MoCd6 [Fm-3m, cubic] was studied in DFT-r2SCAN, where its net spin moment equals 0.03 Bohr magnetons per atom.

Within HISS, NpSn3 [Pm-3m, cubic] is found to have a net spin moment of 0.00 Bohr magnetons per atom.